DFT results

* Sc$_{6}$BiP$_{4}$ (Cmcm): r²SCAN real permittivity ε′ at 633 nm 12, imaginary part of the dielectric function at 633 nm 13
* Rh$_{3}$Ir$_{2}$Pt$_{3}$ (Immm): r²SCAN real permittivity ε′ at 633 nm -31, imaginary part of the dielectric function at 633 nm 29